## TiCu$_{5}$Au$_{4}$ [C2/m, no. 12]
r²SCAN results
enthalpy of formation: -0.13 eV atom⁻¹

## Ni$_{2}$H [P-3m1, no. 164], point defect V$_\text{Ni}^{0}$, 27-atom cell
OFR2 results
remark: doubtful
total magnetic moment per cell: 3.333 Bohr magnetons

## (100) Y$_{4}$Ga$_{2}$O surface [I4/mmm, no. 139], 11.2 Å film
HSE results
theoretical bandgap: 0.00 eV

## InGa$_{4}$Te$_{7}$ [Pmn2$_{1}$, no. 31], point defect V$_\text{Ga}^{0}$ (site 1 of 2), 24-atom cell, from the pure elements
GGA-PBEsol results
energy of formation: 1.53 eV

## Y$_{6}$Co$_{3}$PdAu$_{2}$C$_{3}$ [C2/m, no. 12]
r²SCAN results
volume per atom: 17.9 Å3/atom

## Nb$_{3}$Se$_{2}$ [I4/mmm, no. 139]
HSE06+D3(BJ) results
remark: doubtful: it includes the strain energy of another functional's geometry
enthalpy of formation: -0.72 eV atom⁻¹

## In$_{2}$AlAs$_{3}$ [P2$_{1}$, no. 4], point defect V$_\text{As}^{0}$ (next to 1 Al and 3 In), 48-atom cell, from the pure elements
HSE results
remark: doubtful: it includes the strain energy of another functional's geometry
energy of formation: 3.36 eV

## Sc$_{9}$ZrIn$_{2}$ [P4/mmm, no. 123]
PET-OMAD-S (machine-learned potential) results
enthalpy of formation: -0.21 eV atom⁻¹